{"formula": "Th3In5", "sg": "Cmcm", "xc": "r2SCAN meta-GGA", "states at Fermi level with spin-orbit coupling [per eV per atom]": 0.48}
{"formula": "MnGaSn2S5", "sg": "Cmc2_1", "xc": "r2SCAN+rVV10", "states at Fermi level with spin-orbit coupling [per eV per atom]": 0.06}